| Crystal | Space group | Method | Result |
|---|---|---|---|
| LaIrSi₂ | Cmcm, #63 | r²SCAN | elastic tensor component C11 190 GPa; elastic tensor component C12 84.5 GPa; elastic tensor component C13 84.5 GPa; elastic tensor component C22 234 GPa; elastic tensor component C23 104 GPa; elastic tensor component C33 195 GPa |
| ScRu₃Al₂ | Cmmm, #65 | r²SCAN | elastic tensor component C44 103 GPa; elastic tensor component C55 83.0 GPa; elastic tensor component C66 67.3 GPa |